Simulation summary

ordered CdSe0.2S0.8 (#82) by r²SCAN => crystal density 4.91 g/cc, energy relative to competing phases 4 meV/atom, energy of cohesion 2.77 eV/atom